With r2SCAN + transition-state theory, we obtain for interstitial H in amorphous In-Ga-Zn oxide (In:Ga:Zn = 1:1:4) (remark: a learned potential made the glass; the activation energy is too high, to judge by measurements) a standard deviation over samples of the activation energy of the defect's diffusivity (charge +1, 100 to 400 °C) of 0.14 eV.